Task: estimate the rSCAN result for NbTi3Si8 [Pmm2] ([100] axis strained uniaxially by -1%) (remark: doubtful: the average over energy may be far from the value at the Fermi level itself, and can even change the other way).
Answer: near-Fermi-level density of states (DOS, window half-width ≈ 0.4 eV) 0.295 states/eV per atom

Q: What does DFT-PBEsol give for fluorite-type SrCl2 [Fm-3m]?
A: The density ρ is 3.184 g/cm3, the mean nearest-neighbour (NN) spacing is 2.994 Å, the cell length a is 6.915 Å and the average nearest-neighbor distance at the 8-coordinate Sr site is 2.994 Å.
In the lab, SrCl2 (Fm-3m) shows a density of 3.052 g/cm³ (fluorite, 300 K, X-ray) and a = 6.994 Å (cubic).

Task: estimate the DFT (r2SCAN) result for KAu3S2 [C2/m] ([001] axis strained uniaxially by +0.75%).
Answer: volume 26.3 Å³ per atom

Task: estimate the DFT (r2SCAN) result for Nb3MoSe8 [Pmm2] (+3% isotropic strain within the (010) plane) (remark: doubtful: it includes the strain energy of another functional's geometry).
Answer: E_strain 5.198 meV per atom

Task: estimate the DFT-PBEsol result for In2AlAsSb2 [P3m1] (+3% biaxial strain in the (0001) plane, other dimensions held).
Answer: lowest zone-center optical phonon frequency (negative if imaginary) 37.61 cm^-1

Task: estimate the MACE-MPA-0 (machine-learned potential) result for strontium titanium oxide [Amm2].
Answer: energy relative to the Pm-3m phase -1.67 meV per atom

Q: What does DFT-PBEsol give for Sr2BiTaO6 [Pmm2] (remark: doubtful)?
A: The m_h* (harmonic average over directions) is 1.107 m0.

Q: What does hybrid DFT (HSE06) give for MgCoGeO4 [Imma] (-0.5% biaxial strain in the (010) plane)?
A: The theoretical minimum direct band gap is 3.608 eV and the highest spin magnetic moment among all atomic sites is 2.492 Bohr magnetons.